Calculated properties

According to ωB97M-V//ωB97X-D3(BJ), gaseous TiF4(CO) (name: carbonyltetrafluorotitanium) has a F 2p share of the orbital emptied by vertical ionization of 51 %, a C 2s share of the orbital emptied by vertical ionization of 28 %, a C 2p share of the orbital emptied by vertical ionization of 14 %, a O 2p share of the orbital emptied by vertical ionization of 4 % and a root-mean-square radius of the orbital emptied by vertical ionization of 1.8 Å.
At the ωB97M-V//ωB97X-D3(BJ) level, gaseous WHF5 (name: pentafluorohydridotungsten) shows a F 2p share of the orbital emptied by vertical ionization of 38 %, a H 1s share of the orbital emptied by vertical ionization of 37 %, a W 5d share of the orbital emptied by vertical ionization of 18 %, a W 6s share of the orbital emptied by vertical ionization of 4 % and a root-mean-square radius of the orbital emptied by vertical ionization of 1.6 Å.
According to ωB97M-V//ωB97X-D3(BJ), gaseous SnF4 (name: tin tetrafluoride) has a F 2p share of the orbital emptied by vertical ionization of 98 % and a root-mean-square radius of the orbital emptied by vertical ionization of 1.9 Å.
At the ωB97M-V//ωB97X-D3(BJ) level, gaseous CdF2 (name: cadmium difluoride) shows a F 2p share of the orbital emptied by vertical ionization of 94 %, a Cd 4d share of the orbital emptied by vertical ionization of 5 % and a root-mean-square radius of the orbital emptied by vertical ionization of 2.0 Å.
At the ωB97M-V//ωB97X-D3(BJ) level, gaseous BaF2 (name: barium difluoride) shows a F 2p share of the orbital emptied by vertical ionization of 89 %, a Ba 5p share of the orbital emptied by vertical ionization of 8 % and a root-mean-square radius of the orbital emptied by vertical ionization of 2.0 Å.
At the ωB97M-V//ωB97X-D3(BJ) level, gaseous CHF2CHF2 (name: 1,1,2,2-tetrafluoroethane) shows a F 2p share of the orbital emptied by vertical ionization of 53 %, a C 2p share of the orbital emptied by vertical ionization of 27 %, a H 1s share of the orbital emptied by vertical ionization of 15 % and a root-mean-square radius of the orbital emptied by vertical ionization of 1.6 Å.
At the ωB97M-V//ωB97X-D3(BJ) level, gaseous CH3CHF2 (name: 1,1-difluoroethane) shows a F 2p share of the orbital emptied by vertical ionization of 47 %, a C 2p share of the orbital emptied by vertical ionization of 32 %, a H 1s share of the orbital emptied by vertical ionization of 17 % and a root-mean-square radius of the orbital emptied by vertical ionization of 1.5 Å.
At the ωB97M-V//ωB97X-D3(BJ) level, gaseous CaF2 (name: calcium difluoride) shows a F 2p share of the orbital emptied by vertical ionization of 97 % and a root-mean-square radius of the orbital emptied by vertical ionization of 2.1 Å.
According to ωB97M-V//ωB97X-D3(BJ), gaseous CuHF (name: fluorohydridocopper) has a F 2p share of the orbital emptied by vertical ionization of 62 %, a Cu 3d share of the orbital emptied by vertical ionization of 37 % and a root-mean-square radius of the orbital emptied by vertical ionization of 1.1 Å.
At the ωB97M-V//ωB97X-D3(BJ) level, gaseous GaF3 (name: gallium trifluoride) shows a F 2p share of the orbital emptied by vertical ionization of 100 % and a root-mean-square radius of the orbital emptied by vertical ionization of 1.9 Å.